Calculations on the (010) surface of Zn3Se2Te (Cc) (18.4 Å film) with PET-OMAD-S (machine-learned potential) yield a surface formation energy of 0.33 J/m^2.

Calculations on an isolated sheet of HfPtS$_3$Se (Pm, no. 6) (layer count 2) with LDA yield a cleaving energy of 0.29 J/m^2.

With vdW-DF2, we obtain for a (110) slab of Lu$_2$Ge$_2$O$_7$ (C2/m, no. 12) (5.4 Å thick) an ionization energy of 6.86 eV.

With PBEsol, we obtain for CsAcTe$_2$ (R$\bar{3}$m, no. 166) an E$_f$ of -1.47 eV atom⁻¹.

Calculations on a (110) slab of YTaO$_4$ (Pmn2$_1$, no. 31) (9.7 Å thick) with HSE06 yield a geometric slab thickness excluding atomic radii of 9.388 Å.

With WC, we obtain for the point defect V$_{\mathrm{Ge}}^{0}$ (next to 5 Ge, 2 Nb and 3 Ti) in Ti$_3$NbGe$_5$Si$_3$ (P2, no. 3) (36-atom host supercell) an average DOS within approximately ±0.4 eV of the Fermi level of 0.418 states/eV per atom.

With r2SCAN, we obtain for As substituting for Te (site 2 of 2) in Pb4SnSe2Te3 (C2/m) (1 in 9) (remark: doubtful: the cells may differ in a second way, such as a distortion that only some of them made, so their differences needn't come from the stated change) a lattice parameter a of 7.864 Å, a cell length b of 4.450 Å, a cell length c of 18.31 Å, an average bond length at the dopant site (6 nearest neighbors) of 3.011 Å and a ΔV/V (per-atom volumes) of -1.252 %.

With HSE06, we obtain for a (11$\bar{2}$0) slab of Cd$_4$SnS$_3$Te$_2$ (R3m, no. 160) (4.1 Å thick) a theoretical energy gap of 2.75 eV.

Calculations on the point defect Zn$_{\mathrm{Co}}$ in TaNbCo (Fmmm, no. 69) (substitution level 1/12) with PET-OMat-S (machine-learned potential) yield an energy of substitution of 0.94 eV.

Calculations on a neutral O vacancy (4-fold site) in BaTa2O6 (P4/mmm) (36-atom cell, from the pure elements) with r²SCAN+rVV10 yield a ΔE$_f$ of 6.78 eV.

With PBEsol, we obtain for the point defect Sb$_{\mathrm{Al}}^{0}$ in Ga$_4$AlSb$_5$ (I$\bar{4}$m2, no. 119) (50-atom cell, μ$_i$ = μ$_i$(pure element)) (remark: doubtful) a ΔE$_f$ of 1.57 eV.

Calculations on a (100) slab of Zn$_5$S$_4$Te (I$\bar{4}$, no. 82) (4.3 Å thick) with HSE06 yield an ionization energy of 6.30 eV.